{"formula": "low-density a-InGaZnO4 (ρ = 5.53 g/cm³)", "case": "Zn atom (neighbours O at 1.88, 1.88, 1.95 and 2.03 Å; nearest metal In at 2.96 Å; 3.88 Å from the defect) at interstitial H (charge +1; as a hydroxyl; nearest metals Zn at 2.4 Å, In at 2.6 Å, In at 2.7 Å, Ga at 2.9 Å and In at 3.4 Å)", "xc": "DFT (r2SCAN)", "remark": "such values missed their lab check; a learned potential made the glass; includes a lasting rearrangement of the glass", "zinc-67 quadrupolar coupling C_Q [MHz]": 24.5, "EFG asymmetry parameter η": 0.61}